{"formula": "Y2PtIn", "sg": "No. 123", "case": "(110) surface plane, t_film = 10.0 Å", "xc": "HISS", "remark": "doubtful: it includes the strain energy of another functional's geometry", "specific surface energy [J m⁻²]": 0.97}
{"formula": "Hf3Ti2In3", "sg": "No. 193", "case": "neutral interstitial Ne (Ne_i), 32-atom supercell", "xc": "MS-PBEl", "near-Fermi-level density of states (DOS, window half-width ≈ 0.4 eV) [states/eV per atom]": 1.015}
{"formula": "Ga2GeO", "sg": "Fdd2", "xc": "SevenNet-l3i5 (machine-learned potential)", "remark": "doubtful: it relaxed to a cell whose proportions differ from the given one's by over 8%", "volume [Å³ per atom]": 17.6}
{"formula": "beta′-Mg9Si5", "case": "Ni-for-Mg substitution (Ni_Mg) (11-fold site), 1/18 substitution", "xc": "PET-OMat-S (machine-learned potential)", "ΔE_sub [eV]": 0.50}